Simulation summary

At the PBE0-D3(BJ) level, the gas-phase reaction Ni(EtCp)2 + H2 → Ni(EtCp)H + EtCpH (remark: not checked against measurements) shows an enthalpy of reaction at 298 K of 147.9 kJ/mol and an entropy change of the reaction at 298 K and 1 bar of 78 J/(mol K).

At the ωB97M-V//ωB97X-D3(BJ) level, the vapor-phase ligand metathesis of AlCl3 with SiH(CH3)3 giving AlHCl2 and SiCl(CH3)3 (remark: not checked against measurements) shows a ΔH_rxn at 298 K of 28.4 kJ/mol, a free enthalpy of reaction Δ_rG at 100 °C and 1 bar of 26.0 kJ/mol, a free enthalpy of reaction Δ_rG at 200 °C and 1 bar of 25.2 kJ/mol, a free enthalpy of reaction Δ_rG at 300 °C and 1 bar of 24.3 kJ/mol and a free enthalpy of reaction Δ_rG at 400 °C and 1 bar of 23.4 kJ/mol.

At the PBE0-D3(BJ) level, the gas-phase reaction GeMe4 + H2S → GeMe3(SH) + CH4 (remark: not checked against measurements) shows an enthalpy of reaction at 298 K of -72.6 kJ/mol and an entropy change of the reaction at 298 K and 1 bar of 9 J/(mol K).

According to PBE0-D3(BJ)//ωB97X-D3(BJ), the gas-phase oxidative addition Ru(Me-amd)2(CO) + SiH4 → RuH(Me-amd)2(SiH3)(CO) (Me-amd: N,N'-dimethylacetamidinate) (remark: the same calculation in ωB97M-V missed its lab check on transition metals' reaction enthalpies; a species has a lower, rearranged form; the bond is only partly broken in the product) has a ΔH_rxn at 298 K of -107.4 kJ/mol.

At the r2SCAN-D4//PBE0-D3(BJ) level, the gas-phase reaction Zn(iPr-amd)2 + H2O → Zn(OH)(iPr-amd) + HiPr-amd (iPr-amd: N,N'-diisopropylacetamidinato) (remark: not checked against measurements) shows an enthalpy of reaction at 298 K of 48.9 kJ/mol.

According to ωB97M(2)//PBE0-D3(BJ), the gas-phase reaction Ca(acac)2 + H2O → Ca(OH)(acac) + Hacac (acac: acetylacetonato) (remark: not checked against measurements) has an enthalpy of reaction at 298 K of 128.2 kJ/mol.

According to ωB97M-V//PBE0-D3(BJ) in PySCF, the gas-phase reaction MoCp(CO)2(NO) → MoCp(CO)(NO) + CO (remark: this method missed its lab check; a ground state's spin is unsure) has an enthalpy of reaction at 298 K of 203.3 kJ/mol.

According to ωB97M-V//PBE0-D3(BJ), the gas-phase reaction cyclo[C(CHCH3)CHCHCHCH] → cyclo[C(CCH2)CHCHCHCH] + H2 (remark: not checked against measurements) has an enthalpy of reaction at 298 K of 173.4 kJ/mol.